Calculated properties

DFT (r2SCAN) predicts that HfNbIn2 (space group P4/mmm) has an elastic constant (C11) of 158 GPa, an elastic constant (C12) of 123 GPa, an elastic constant (C13) of 89.0 GPa, an elastic constant (C33) of 175 GPa, an elastic constant (C44) of 84.2 GPa and an elastic constant (C66) of 98.1 GPa.